[HSE06] C4Hf2NbTa (R-3m), V_Ta^{×}, relative to the pure elements, supercell of 32 atoms (remark: doubtful: it includes the strain energy of another functional's geometry): formation enthalpy = 7.60 eV
[r2SCAN+SOC] BaCu2Sb2 (P4/nmm), V_Sb^{×} (4-fold site), relative to the pure elements, supercell of 30 atoms (remark: doubtful: it includes the strain energy of another functional's geometry): formation enthalpy = 0.79 eV
[r2SCAN+D3(BJ)] KMg4Sb3 (P4/mmm), neutral Sb vacancy (8-fold site), 32-atom cell, from the pure elements (remark: doubtful): formation enthalpy = 3.46 eV
[r2SCAN+SOC] Zr3Pd3Zn2Al (Amm2), neutral Pd interstitial, 27-atom cell, from the pure elements (remark: doubtful: it includes the strain energy of another functional's geometry): formation enthalpy = 1.12 eV
[PBEsol] MnFePd2Ni4 (Pmm2), neutral Pd-on-Fe antisite, 32-atom cell, from the pure elements: formation enthalpy = 0.55 eV
[MACE-MPA-0 (machine-learned potential)] Co2NbRu4Ta (P4/mmm), V_Ru^{×}, relative to the pure elements, supercell of 32 atoms: formation enthalpy = 1.76 eV
[r²SCAN] ordered In0.75Al0.25N (Amm2), O_i^{×}, relative to the pure elements, supercell of 32 atoms: formation enthalpy = -0.48 eV
[TM] Cd3ZnS3Se (Amm2), neutral S-on-Se antisite, 32-atom cell, from the pure elements (remark: doubtful: it includes the strain energy of another functional's geometry): formation enthalpy = -0.28 eV
[PBEsol] TiNbZn4 (F-43m), neutral Ti-on-Nb antisite, 24-atom cell, from the pure elements: formation enthalpy = -0.22 eV
[r2SCAN+SOC] YIn3Te4 (R-3m), neutral In interstitial, 32-atom cell, from the pure elements (remark: doubtful: it includes the strain energy of another functional's geometry): formation enthalpy = 0.90 eV
[HSE06] AsGa3In2Sb4 (Cm), Sb_Ga^{×} (site 2 of 3), relative to the pure elements, supercell of 30 atoms (remark: doubtful: it includes the strain energy of another functional's geometry): formation enthalpy = 2.07 eV
[SOGGA] C2Ge5Si5Sn2 (P1), V_C^{×} (next to 3 Si and 1 Sn), relative to the pure elements, supercell of 28 atoms (remark: doubtful: it includes the strain energy of another functional's geometry): formation enthalpy = -1.37 eV
[PBEsol] Au4Cu3Ni (Pmmm), V_Cu^{×} (next to 8 Au, 2 Cu and 2 Ni), relative to the pure elements, supercell of 32 atoms: formation enthalpy = 0.67 eV
[MS-B86bl] AuPd3 (I4/mmm), Au_Pd^{×} (site 2 of 2), Au-rich limit, 32-atom supercell (remark: doubtful: it includes the strain energy of another functional's geometry): formation enthalpy = -0.22 eV
[r2SCAN+rVV10] BaCa2LaNi (P4/mmm), V_Ni^{×}, relative to the pure elements, supercell of 30 atoms: formation enthalpy = 0.39 eV
[PBEsol] Ga4SSeTe2, V_Ga^{×} (site 7 of 8) in a sheet, relative to the pure elements, supercell of 32 atoms: formation enthalpy = 2.59 eV